HSE06 predicts that the (110) face of Mg2TaPt3 [P4/mmm] (film thickness 8.1 Å) has a WF of 4.45 eV.
PBEsol predicts that the (010) surface of RuBiSb [P21/c] (13.6 Å film) (remark: doubtful) has a WF of 4.51 eV.
r2SCAN+rVV10 gives Pb replacing Bi in a sheet of SiBiTe3 (substituted fraction x = 1/6) (remark: doubtful) a WF of 5.44 eV.
HSE06 gives the (10-10) surface of Zr6PdSe2 [P-62m] (6.4 Å film) a WF of 3.67 eV.